Calculated properties

Calculations on the (100) surface of monoclinic Sr3Mg2Zn7 (space group #12) (14.0 Å film) with PET-OMAD-S (machine-learned potential) yield a surface energy of 0.63 J/m².

Calculations on the (100) surface of tetragonal ordered Sr0.5Ca0.5NbO3 (space group #121) (5.6 Å film) with r2SCAN+rVV10 yield a surface energy of 1.52 J/m².

With r2SCAN+D3(BJ), we obtain for the (100) surface of orthorhombic ordered Cs0.75Na0.25Te (space group #71) (8.6 Å film) a surface energy of 0.29 J/m².

With PET-OMat-S (machine-learned potential), we obtain for the (11-20) surface of trigonal KGeVCl6 (space group #149) (13.0 Å film) a surface energy of 0.10 J/m².